DFT results

Formula  Space group  Theory  Intraband plasma frequency for a-axis polarisation [eV]  Plasma frequency along the b axis [eV]  Plasma frequency for light polarized along c [eV]  Maximum plasma frequency over all directions [eV]
thiospinel CuIr2S4  Fd-3m  r²SCAN+rVV10  2.31  2.31  2.31  2.31
CuRh2Se4  Fd-3m  r²SCAN+rVV10  1.93  1.93  1.93  1.93